Computed values

When the exchange reaction Ta(CH₃)Cl₄(g) + Al(CH₃)₃(g) → Ta(CH₃)₂Cl₃(g) + Al(CH₃)₂Cl(g) is calculated with collision-limit rate theory on CCSD(T)//ωB97X-D3(BJ) (remark: not checked against measurements; no saddle was found, and the real rate may be far lower), the log10 of an upper bound on the rate constant in cm³ molecule⁻¹ s⁻¹ (100 °C, high-pressure limit) is -9.5, the log10 of an upper bound on the rate constant in cm³ molecule⁻¹ s⁻¹ (200 °C, high-pressure limit) is -9.5, the log10 of an upper bound on the rate constant in cm³ molecule⁻¹ s⁻¹ (300 °C, high-pressure limit) is -9.4 and the log10 of an upper bound on the rate constant in cm³ molecule⁻¹ s⁻¹ (400 °C, high-pressure limit) is -9.4.